We ran DFT-r2SCAN on Cu4 Hf1 Rh4 Zn4 Zr3 (space group I222) and found that its mean distance from Zr to its 12 nearest neighbours is 2.778 Å.